According to DFT (r2SCAN), the 24 In atoms in amorphous InGaZnO4 (defect-free, quenched sample 1) (remark: such values missed their lab check, which had only other elements; a learned potential made the glass) has an average magnitude of the ¹¹⁵In quadrupole coupling constant C_Q over all In atoms of 214 MHz, a mean absolute ¹¹⁵In C_Q of the 16 InO5 sites of 236 MHz and a mean absolute ¹¹⁵In C_Q of the 8 InO6 sites of 170 MHz.